PBEsol on rescaled r²SCAN geometries run on Cu [Fm-3m, cubic], substitutional Ti-F pair (both on Cu sites), supercell, N_sites = 108 (remark: the same calculation in r2SCAN missed its lab check on indium's pairs in Cu and Ag) finished: Eb of the most stable configuration found (Eb > 0 for attraction) = 0.767 eV